When the gas-phase reaction BHI2 → BHI + I is calculated with a collision-limit estimate on ωB97M-V//PBE0-D3(BJ) (remark: not checked against measurements), the upper limit of log10 k∞ (k∞ in s⁻¹) at 200 °C is -20.6, the upper limit of log10 k∞ (k∞ in s⁻¹) at 300 °C is -14.1 and the upper limit of log10 k∞ (k∞ in s⁻¹) at 400 °C is -9.6.

When the gas-phase reaction [PbI2]2 → 2 PbI2 is calculated with a collision-limit estimate on r2SCAN-D4//PBE0-D3(BJ) (remark: not checked against measurements), the upper limit of log10 k∞ (k∞ in s⁻¹) at 200 °C is 7.2, the upper limit of log10 k∞ (k∞ in s⁻¹) at 300 °C is 9.3 and the upper limit of log10 k∞ (k∞ in s⁻¹) at 400 °C is 10.9.

When the gas-phase reaction BiMe2(NCO) → BiMe2 + NCO is calculated with a collision-limit estimate on r2SCAN-D4//PBE0-D3(BJ) (remark: not checked against measurements), the upper limit of log10 k∞ (k∞ in s⁻¹) at 200 °C is -15.3, the upper limit of log10 k∞ (k∞ in s⁻¹) at 300 °C is -9.5 and the upper limit of log10 k∞ (k∞ in s⁻¹) at 400 °C is -5.4.

We ran a collision-limit estimate on PBE0-D3(BJ) on the gas-phase reaction V(NtBu)(OMe)3 → V(NtBu)(OMe)2 + OMe (remark: not checked against measurements) and found that its upper limit of log10 k∞ (k∞ in s⁻¹) at 200 °C is -17.2, its upper limit of log10 k∞ (k∞ in s⁻¹) at 300 °C is -10.8 and its upper limit of log10 k∞ (k∞ in s⁻¹) at 400 °C is -6.3.

We ran a collision-limit estimate on r2SCAN-D4//PBE0-D3(BJ) on the gas-phase reaction GaF3 → GaF2 + F (remark: not checked against measurements) and found that its upper limit of log10 k∞ (k∞ in s⁻¹) at 200 °C is -36.6, its upper limit of log10 k∞ (k∞ in s⁻¹) at 300 °C is -27.2 and its upper limit of log10 k∞ (k∞ in s⁻¹) at 400 °C is -20.6.

When the gas-phase reaction MoOCl4 → MoOCl3 + Cl is calculated with a collision-limit estimate on CCSD(T)//PBE0-D3(BJ) (remark: not checked against measurements), the upper limit of log10 k∞ (k∞ in s⁻¹) at 200 °C is -3.0, the upper limit of log10 k∞ (k∞ in s⁻¹) at 300 °C is 0.6 and the upper limit of log10 k∞ (k∞ in s⁻¹) at 400 °C is 3.2.

We ran a collision-limit estimate on CCSD(T)//PBE0-D3(BJ) on the gas-phase reaction InMe2(NEtMe) → InMe(NEtMe) + Me (remark: not checked against measurements) and found that its upper limit of log10 k∞ (k∞ in s⁻¹) at 200 °C is -11.6, its upper limit of log10 k∞ (k∞ in s⁻¹) at 300 °C is -6.4 and its upper limit of log10 k∞ (k∞ in s⁻¹) at 400 °C is -2.8.

When the gas-phase reaction [GaCl]2 → 2 GaCl is calculated with a collision-limit estimate on ωB97M(2)//PBE0-D3(BJ) (remark: not checked against measurements), the upper limit of log10 k∞ (k∞ in s⁻¹) at 200 °C is 9.9, the upper limit of log10 k∞ (k∞ in s⁻¹) at 300 °C is 11.0 and the upper limit of log10 k∞ (k∞ in s⁻¹) at 400 °C is 11.8.

When the gas-phase reaction Ni(PMe3)3 → Ni(PMe3)2 + PMe3 is calculated with a collision-limit estimate on PBE0-D3(BJ) (remark: not checked against measurements), the upper limit of log10 k∞ (k∞ in s⁻¹) at 200 °C is 2.1, the upper limit of log10 k∞ (k∞ in s⁻¹) at 300 °C is 4.9 and the upper limit of log10 k∞ (k∞ in s⁻¹) at 400 °C is 6.9.

When the gas-phase reaction SiCl3(OPh) → SiCl3 + OPh is calculated with a collision-limit estimate on ωB97M(2)//PBE0-D3(BJ) (remark: not checked against measurements), the upper limit of log10 k∞ (k∞ in s⁻¹) at 200 °C is -26.4, the upper limit of log10 k∞ (k∞ in s⁻¹) at 300 °C is -18.3 and the upper limit of log10 k∞ (k∞ in s⁻¹) at 400 °C is -12.6.

We ran a collision-limit estimate on ωB97M(2)//PBE0-D3(BJ) on the gas-phase reaction Zn(NMe2)(OH) → Zn(NMe2) + OH (remark: not checked against measurements) and found that its upper limit of log10 k∞ (k∞ in s⁻¹) at 200 °C is -29.1, its upper limit of log10 k∞ (k∞ in s⁻¹) at 300 °C is -20.9 and its upper limit of log10 k∞ (k∞ in s⁻¹) at 400 °C is -15.2.

We ran a collision-limit estimate on r2SCAN-D4//PBE0-D3(BJ) on the gas-phase reaction SiH3Et → SiH2Et + H (remark: not checked against measurements) and found that its upper limit of log10 k∞ (k∞ in s⁻¹) at 200 °C is -23.9, its upper limit of log10 k∞ (k∞ in s⁻¹) at 300 °C is -16.7 and its upper limit of log10 k∞ (k∞ in s⁻¹) at 400 °C is -11.7.

We ran a collision-limit estimate on CCSD(T)//PBE0-D3(BJ) on the gas-phase reaction SeH(OH) → SeH + OH (remark: not checked against measurements) and found that its upper limit of log10 k∞ (k∞ in s⁻¹) at 200 °C is -11.3, its upper limit of log10 k∞ (k∞ in s⁻¹) at 300 °C is -6.5 and its upper limit of log10 k∞ (k∞ in s⁻¹) at 400 °C is -3.0.

When the gas-phase reaction Ni(CO)3(NCMe) → Ni(CO)3 + MeCN (NCMe: acetonitrile) is calculated with a collision-limit estimate on PBE0-D3(BJ) (remark: not checked against measurements), the upper limit of log10 k∞ (k∞ in s⁻¹) at 200 °C is 10.8, the upper limit of log10 k∞ (k∞ in s⁻¹) at 300 °C is 11.9 and the upper limit of log10 k∞ (k∞ in s⁻¹) at 400 °C is 12.7.

When the gas-phase reaction BCl(NMe2)2 → BCl(NMe2) + NMe2 is calculated with a collision-limit estimate on r2SCAN-D4//PBE0-D3(BJ) (remark: not checked against measurements), the upper limit of log10 k∞ (k∞ in s⁻¹) at 200 °C is -26.5, the upper limit of log10 k∞ (k∞ in s⁻¹) at 300 °C is -18.4 and the upper limit of log10 k∞ (k∞ in s⁻¹) at 400 °C is -12.7.

When the gas-phase reaction BHF2 → BHF + F is calculated with a collision-limit estimate on CCSD(T)//PBE0-D3(BJ) (remark: not checked against measurements), the upper limit of log10 k∞ (k∞ in s⁻¹) at 200 °C is -61.9, the upper limit of log10 k∞ (k∞ in s⁻¹) at 300 °C is -48.0 and the upper limit of log10 k∞ (k∞ in s⁻¹) at 400 °C is -38.3.